First-principles data

Si hopping along Si³⁺-Ge(for O)-Si⁴⁺ at a Si(001)/SiO2 interface, model A (across 1: Si-O-Si 118°) at +0.3% strain by PET-MAD (a learned potential) → energy change in the hop -0.580 eV
Ge hopping along Si⁰-C(for Si²⁺)-O at a Si(001)/SiO2 interface, model B (entry 12: Si-Si 2.34 Å, Si-O-Si 138°) at +4.0% strain by HSE06 (VASP, on relaxed structures, hybrid on mesh: True) → energy change in the hop -2.91 eV
S hopping along Si⁰-Si³⁺-O at a Si(111)/SiO2 interface, model E (entry 33: Si-Si 2.43 Å, Si-O-Si 131°) by HSE06 (VASP, on a learned potential's structure, cutoff ev: 600, fock grid: Normal) → energy change in the hop 3.88 eV
Po jump in a-SiO2 (model C, path O–Si⁴⁺–O, site 38, θ(Si–O–Si) = 127°, 138°) by HSE06 → energy change in the hop -2.84 eV
C hopping along NH(for O)-Si⁴⁺-O at a Si(001)/SiO2 interface, model A (around 28: Si-O-Si 148° and 148°) by HSE06 (CP2K, on relaxed structures, arrangements: 3, auxiliary basis: admm-tz2p, force limit: 0.02) → energy change in the hop 0.930 eV
Si migration along the Si⁰-Si³⁺-O path at the Si(110)/SiO2 interface (model A, entry 8, Si-Si bond length 2.34 Å, Si-O-Si bond angle 134°) by PET-MAD (a learned potential) → energy change in the hop -0.420 eV
Ge hopping along Si⁴⁺-S(for O)-Si⁴⁺ in amorphous SiO2, model A (across 9: Si-O-Si 128°) at -3.9% strain by HSE06 (VASP, on a learned potential's structure, spin orbit: False) → energy change in the hop 0.210 eV
H jump around site 40 in a-SiO2 model E (path P→Si⁴⁺→O, P on one O site, Si-O-Si = 123°, 119°) by HSE06 (VASP, on relaxed structures, arrangements: 3) → energy change in the hop 1.87 eV